Computed values

crystal; space group; functional; result
orthorhombic Si2O3F2; Fdd2; PBE; calculated direct band gap 5.80 eV
monoclinic KB2AsO6; Cc; HSE06; "calculated direct band gap 4.89 eV; mass density 3.52 g/cm³"
monoclinic CuGa2Se3Br; Cm; HSE06; calculated direct band gap 1.67 eV
TlCuThSe3; Cmcm; r²SCAN; calculated direct band gap 2.08 eV